| Formula | Symmetry | Theory | Enthalpy of formation [eV atom⁻¹] |
|---|---|---|---|
| AuBiOSe | Cmme | OFR2 | -0.66 |
| LaHgAsO | P4/nmm | SCAN+rVV10 | -1.89 |